[rev-vdW-DF2] TiCl2 (space group Cm) (remark: doubtful: it relaxed to a cell whose proportions differ from the given one's by over 8%): volume = 18.9 Å³/atom
[HSE06+D3] ordered BiSe1.75S0.25 (space group Cm): volume = 27.5 Å³/atom